DFT results

r2SCAN+U gives Na4PuO4(OH)3·2H2O in P-1 an electrons per atom (filled shells, Pu 6d) of 1.7, a band centre from the valence band top (filled shells, Pu 6d) of -3.12 eV, an electrons per atom (filled shells, Pu 5f) of 4.8, a band centre from the valence band top (filled shells, Pu 5f) of -1.56 eV, an electrons per atom (filled shells, O 2p) of 4.8 and a band centre from the valence band top (filled shells, O 2p) of -2.15 eV.
r2SCAN+U gives LaMgNiFeO₆ in Pc an electrons per atom (filled shells, La 5d) of 1.2, a band centre from the Fermi level (filled shells, La 5d) of -3.55 eV, an electrons per atom (filled shells, La 4f) of 0.2, a band centre from the Fermi level (filled shells, La 4f) of -2.44 eV, an electrons per atom (filled shells, Ni 3d) of 8.1 and a band centre from the Fermi level (filled shells, Ni 3d) of -3.55 eV.